Computed values

With r2SCAN+rVV10, we obtain for a t-Hf0.5Zr0.5O2 (101) slab in vacuum (P42/nmc, 6 cation layers) (indexed on a 3.6 × 3.6 × 5.2 Å cell, Hf and Zr in alternate planes, bare, doped with 1 Si for Hf per 45 Å² cell, dopants in the second cation layer) (remark: not checked against measurements) an average ECN of Si of 4.0, an average Si–ligand distance in the first coordination shell of 1.679 Å, an average Bader charge of Si of 3.21 e and a mean change of the bond vectors well away from the dopants of 0.04 Å. With r2SCAN+rVV10, we obtain for a free-standing (100) film of 6 cation layers cut from polar orthorhombic (Pca21) ZrO2 (polar axis c, 1×2 cell, bare, doped with 1 Si for Zr per 51 Å² cell, dopants in the middle layers) (remark: not checked against measurements; includes the doped film's leaving its phase) an average ECN of Si of 4.0, an average Si–ligand distance in the first coordination shell of 1.669 Å, an average Bader charge of Si of 3.20 e and a mean change of the bond vectors well away from the dopants of 0.27 Å. Calculations on a free-standing (001) slab of monoclinic (P21/c) HfO2 with 6 cation layers (2×1 cell, bare, doped with 1 Si for Hf per 53 Å² cell, dopants in the outermost cation layer) with r2SCAN+rVV10 (remark: not checked against measurements; includes a lasting rearrangement of the host) yield an average ECN of Si of 3.9, an average Si–ligand distance in the first coordination shell of 1.647 Å, an average Bader charge of Si of 3.19 e and a mean change of the bond vectors well away from the dopants of 0.02 Å.